1. Au8 Sb1 [I4/mmm, no. 139]: r2SCAN+SOC calculated bandgap 0.00 eV
2. Mo3 N1 Ni2 [P4₁32, no. 213], point defect O_N, substituted fraction x = 1/4: r2SCAN ΔE_sub -0.85 eV
3. beta′-MoO₃: HSE06 (remark: doubtful) formation energy -1.88 eV/atom; vs observed: MoO3 (orthorhombic MoO3 type, Pnma): formation enthalpy -180.3 kcal/mol (298 K)
4. Cd2 Mg2 S3 Se1 [R3m, no. 160], neutral point defect V_Se, 32-atom simulation cell, with respect to the elemental phases: HSE06 (remark: doubtful: it includes the strain energy of another functional's geometry) ΔEf 2.91 eV